Simulation summary

[RPBE] palladium diffusing through bulk iridium (remark: the same calculation in r2SCAN missed its lab check): energy of the substitutional Pd above the most stable state of Pd there = 0.00 eV, energy of the pair of substitutional Pd and a vacancy on Ir sites above the most stable state of Pd there = 1.47 eV